DFT results

1. Pb4MgS3Se2 in I4mm, +4.5% shear strain between [100] and [001]: AM05 (remark: doubtful: the cells may differ in a second way, such as a distortion that only some of them made, so their differences needn't come from the stated change) m_e* 0.33 m_0
2. Co4EuP3 in P4/mmm, No. 123, +1% biaxial strain in the (001) plane: SevenNet-l3i5 (machine-learned potential) mean atomic volume 14.1 Å³ per atom